First-principles data

Compound, Space group, System, Theory, Result
Ta8CoSi3, P422, -, HSE06 hybrid DFT, softest optical mode frequency at q = 0 (negative if unstable) 94.03 cm-1
SSe4Sn6Te, "P3m1, trigonal", -, r2SCAN meta-GGA, softest optical mode frequency at q = 0 (negative if unstable) 26.40 cm-1
CuFeN, "P4/nmm, tetragonal", external pressure of 4 GPa, SevenNet-l3i5 (machine-learned potential), softest optical mode frequency at q = 0 (negative if unstable) 66.72 cm-1
HfInIrPd, "F-43m, cubic", -, DFT (PBEsol), softest optical mode frequency at q = 0 (negative if unstable) 96.19 cm-1
delafossite silver indium oxide, -, +2.4% [1-100] uniaxial strain, DFT-LDA, softest optical mode frequency at q = 0 (negative if unstable) 80.30 cm-1
chalcostibite copper antimony disulfide, -, -, r2SCAN+D3(BJ), softest optical mode frequency at q = 0 (negative if unstable) 33.30 cm-1
Ag2GaS4Y, "I-4, tetragonal", cell parameters taken from ScAg2GaS4, MACE-MPA-0 (machine-learned potential), softest optical mode frequency at q = 0 (negative if unstable) 13.27 cm-1
AsGa3NP, "P3m1, trigonal", -, PET-OMat-S (machine-learned potential), softest optical mode frequency at q = 0 (negative if unstable) 56.42 cm-1
Ag2Hg2S5Sc2Te, "P1, triclinic", -, r2SCAN meta-GGA, softest optical mode frequency at q = 0 (negative if unstable) 21.89 cm-1
Cd3Se3TeZn, "Cm, monoclinic", -1.5% [100] uniaxial strain, MACE-MPA-0 (machine-learned potential), softest optical mode frequency at q = 0 (negative if unstable) 32.42 cm-1
Ba4CaTe5, I4/mmm, -, DFT (PBEsol), softest optical mode frequency at q = 0 (negative if unstable) 25.18 cm-1; average high-frequency dielectric constant 6.401; n∞ (orientational average) 2.530
Zn2PtAg, Pmmm, -, DFT (PBEsol), softest optical mode frequency at q = 0 (negative if unstable) 75.74 cm-1; EPC constant λ 0.336; electronic mean free path at T = 300 K 15.46 nm
CaF6Mn, "R-3, rhombohedral", -, HISS, softest optical mode frequency at q = 0 (negative if unstable) 48.38 cm-1
S2SeTeZn4, "Cm, monoclinic", +1.2% [100] uniaxial strain, Stillinger-Weber (force field), softest optical mode frequency at q = 0 (negative if unstable) 84.15 cm-1
Ga2Al3P5, R3m, at 4 GPa, r2SCAN meta-GGA, softest optical mode frequency at q = 0 (negative if unstable) 67.33 cm-1; average high-frequency dielectric constant 8.015; n∞ (orientational average) 2.831; birefringence Δn (ne − no) -0.015
CoCrFePb, "F-43m, cubic", -, PET-OMat-S (machine-learned potential), softest optical mode frequency at q = 0 (negative if unstable) 170.4 cm-1
S6SnTiZr, "P3m1, trigonal", -2% [11-20] uniaxial strain, rVV10, softest optical mode frequency at q = 0 (negative if unstable) -57.59 cm-1
GePb2SSe5, "P3m1, trigonal", cell parameters taken from Sn2GeSSe5, r2SCAN+rVV10, softest optical mode frequency at q = 0 (negative if unstable) 15.92 cm-1
AgGe2NaPt, "I-4m2, tetragonal", -, DFT (PBEsol), softest optical mode frequency at q = 0 (negative if unstable) 45.79 cm-1
Nb3Zn2In, P4/mmm, on the lattice of Hf3Zn2In, DFT (PBEsol), softest optical mode frequency at q = 0 (negative if unstable) 74.57 cm-1
hexagonal boron nitride, -, +3% [0001]/[1-100] shear strain, rVV10, softest optical mode frequency at q = 0 (negative if unstable) 45.79 cm-1
GaPtSc, "P63/mmc, hexagonal", cell parameters taken from TiPtGa, BEEF-vdW, softest optical mode frequency at q = 0 (negative if unstable) 86.89 cm-1
AlLaSe2, "Pmn21, orthorhombic", -, HSE06 hybrid DFT, softest optical mode frequency at q = 0 (negative if unstable) 62.48 cm-1
tetragonal scheelite bismuth vanadate, -, -, r2SCAN meta-GGA, softest optical mode frequency at q = 0 (negative if unstable) 55.46 cm-1